According to RPBE//r2SCAN+rVV10, the reaction HBr(g) → HBr(surface, split or whole) on clean 4H-SiC(11-20) after uptake of 7.5 HBr/nm² (simulation cell with a 1.07 nm² cross-section parallel to the surface) (remark: r2SCAN+rVV10 missed its lab check on metals) has a ΔEr averaged over coverage from 0 to this value of -2.47 eV and a mean differential reaction energy over the coverage step from 3.7 per nm² to this coverage of -2.13 eV.